ZnIn2SnO6 (space group #73) was studied in an estimate of the branch point (r²SCAN), where its E_CNL − EV equals 2.50 eV.

Within r²SCAN+rVV10, F-43m CdSe(110) on P-43m Cu3TaS4(110) is found to have a work of interfacial separation of 0.586 J/m2, a smallest cross-interface atomic separation of 2.31 angstrom and an interfacial dipole of -0.267 eV.